Calculated properties

r2SCAN+rVV10 predicts that wurtzite AlN containing 8.33 at.% yttrium relative to total cations ((0001) film at +1% biaxial strain, one quasi-random Al44Y4N48 cell) has a mean Born effective charge of Al (perpendicular to c) of 2.56 e, a mean Born effective charge of Al (along c) of 2.72 e, a mean Born effective charge of Y (perpendicular to c) of 3.18 e, a mean Born effective charge of Y (along c) of 3.38 e, a mean Born effective charge of N (perpendicular to c) of -2.61 e and a mean Born effective charge of N (along c) of -2.77 e.

r2SCAN predicts that interstitial O at the Σ7 (321)[-111] symmetric tilt grain boundary in bcc W (one O atom per 0.38 nm² of boundary, pulled along its normal at 0 K with the lateral lattice held, 60-site bicrystal 5.5 Å across at its narrowest with boundaries 13 Å apart, strain counted from the clean bicrystal's length) has a distance between the W-W neighbours that the load stretches most (at the highest stress) of 3.67 Å, a radius of the largest void, to the nearest nucleus (at the highest stress) of 2.4 Å and a largest lateral slip between neighbouring atoms (at the highest stress) of 0.1 Å.

LC-ωPBE-D3(BJ)/SMD//B3LYP-D4 gives silicon nitride Si-N scission by OH⁻ with N(CH3)4⁺ (aqueous, cluster model Si(NH2)2(OH)-NHSiH3) (3 further explicit waters, etchant at 1 mol/L, its parts already together, associative path) (remark: this method missed its lab check) a Gibbs energy of the product complex relative to the separated reactants (25 °C) of -26.2 kJ/mol.

r2SCAN gives an O atom (bonded to 2 In and 1 Ga; 3.13 Å from the defect) at an O vacancy holding one H (charge -1; as H on metal; the missing O was bonded to 2 In and 1 Zn; nearest metals In at 1.9 Å, Zn at 2.2 Å, In at 2.2 Å, Ga at 3.3 Å and Ga at 3.6 Å) in amorphous InGaZnO4 (a-InGaZnO4) (remark: such values missed their lab check; a learned potential made the glass; it may ionize in a larger cell; metals trap two of the electrons, and in HSE06 such forms are almost never as stable as charge +1; includes a lasting rearrangement of the glass) a quadrupole coupling C_Q of ¹⁷O of 4.30 MHz and a field-gradient asymmetry η of 0.49.